DFT (r2SCAN) gives Ga2Sn2S5 [Pna21, No. 33] a shear modulus of 17 GPa and a Young's modulus of 42 GPa. BEEF-vdW, on RPBE's structures predicts that the Y2Ge (10-10) surface [P-62m, No. 189] has an adsorption energy of O by BEEF-vdW of -3.71 eV. DFT (r2SCAN) predicts that Co2NiGe2 [Pmma, No. 51] has a shear modulus of 98 GPa and a Young's modulus of 251 GPa. DFT (r2SCAN) gives W4Cr5 [I4/mmm] a density of 13.02 g/cm³, an energy above competing phases of 160 meV/atom, a cohesive energy of 5.32 eV/atom and a states at Fermi level of 0.27 per eV per atom. r²SCANh predicts that Sr5Au2O8 [I4/mmm, No. 139] has a calculated band gap of 2.65 eV. r²SCAN+rVV10 gives La3ZnO [Imma, No. 74] a shear modulus of 25 GPa and a Young's modulus of 67 GPa. r²SCAN+U predicts that the NiSiO3 (110) surface [C2/c, No. 15] has a surface energy of 1.07 J/m2. DFT (r2SCAN) gives CaCu4Ga2 [P42/mnm, No. 136] a volume of 15.2 Å³/atom. DFT (r2SCAN) gives Cd2SiS4 [I-4, No. 82] a volume of 23.2 Å³/atom. DFT (r2SCAN) predicts that the TaVC (100) surface [P2/m, No. 10] has a work function of 4.81 eV. DFT (r2SCAN) predicts that Zn2VO4 [Imma, No. 74] has a bulk modulus of 182 GPa. evGW0 from r²SCAN predicts that ReTe2 [P-1] has a least direct gap by evGW0 of 1.43 eV. r²SCAN+rVV10 predicts that Sc3Bi2Te [P-62m, No. 189] has a formation energy of -1.05 eV/atom. DFT (r2SCAN) predicts that the Fe8Al3 (01-18) surface [R-3m, No. 166] has a surface energy of 2.27 J/m2. r²SCANh gives the neutral selenium vacancy (V_Se) in CdAlSbSe [R3m, No. 160] (at the Se-rich extreme) a formation energy of 3.54 eV. DFT (r2SCAN) predicts that D019 MoRh3 [P63/mmc] has a shear modulus of 142 GPa and a Young's modulus of 367 GPa. hybrid DFT (HSE06) gives Er2Hf2O7 pyrochlore (remark: 4f levels left out) a calculated least direct gap of 4.44 eV. DFT (r2SCAN) predicts that Cu2AgSn [Fm-3m, No. 225] has a net magnetic moment of 0.00 μB/atom. DFT (r2SCAN) predicts that Fe4CoAl2 [R-3m, No. 166] has a volume of 11.9 Å³/atom. DFT (r2SCAN) gives the BiSbTe3 (11-20) surface [R3m, No. 160] an adsorption energy of CO by r2SCAN of -0.13 eV. r²SCAN+rVV10 gives AgTaWO6 [R3, No. 146] a bulk modulus of 144 GPa. DFT (r2SCAN) gives K3OBr [Pm-3m, No. 221] a net magnetic moment of 0.00 μB/atom. DFT (r2SCAN) gives YZn2 [Fd-3m] an energy of the cheapest swap of two unlike atoms of 1.86 eV. DFT (r2SCAN) gives the YAlTeO6 (10-10) surface [P312, No. 149] a surface energy of 1.50 J/m2. DFT (r2SCAN) gives Pd2Bi [I4/mmm, No. 139] a shear modulus of 22 GPa and a Young's modulus of 63 GPa. DFT (r2SCAN) predicts that interstitial Be in Zr6O [P-31m] has a binding energy of one added Be atom of -1.42 eV, a volume that one added Be atom takes up of 12.0 Å³ and a change of the cell's net moment with one Be atom added of 0.00 μB. a learned potential, on slabs that it relaxed and DFT didn't gives Sr3Ni2Ga9 [Immm, No. 71] a mean surface energy of the equilibrium shape, from slabs that a learned potential relaxed and DFT didn't of 0.98 J/m², a share of the equilibrium shape on its main form of face, from slabs that a learned potential relaxed and DFT didn't of 18 %, a flatness of the equilibrium shape, from slabs that a learned potential relaxed and DFT didn't of 1.1, an elongation of the equilibrium shape, from slabs that a learned potential relaxed and DFT didn't of 1.06 and a sphericity of the equilibrium shape, from slabs that a learned potential relaxed and DFT didn't of 0.97. DFT (r2SCAN) predicts that the Ag2MgGeO4 (123) surface [I-4, No. 82] (remark: may be polar) has a surface energy of 1.05 J/m2. hybrid DFT (HSE06) predicts that Zn2GaPN4 [I-4, No. 82] has a calculated least direct gap of 4.41 eV and a calculated band gap with spin-orbit coupling of 3.88 eV. DFT (r2SCAN) predicts that Al4Si2O8(OH)F3 [Pc, No. 7] has a depth of the self-trapped hole's level of 2.49 eV and a hole self-trapping energy of 1.026 eV. r²SCAN+rVV10 gives a neutral Te vacancy in K2CdTe2 [Ibam] a change of the net moment by a vacancy of 0.00 μB. DFT (PBEsol) predicts that Mn3InN [Pm-3m, No. 221] has a formation energy of -0.19 eV/atom.